rhombohedral In₂KAs₂ (space group R-3m); r²SCAN; rms electron velocity at the Fermi level 4.39 10⁵ m/s; ħω_p,a 2.40 eV; unscreened plasma frequency along b 2.40 eV; ω_p (E ∥ c) 1.08 eV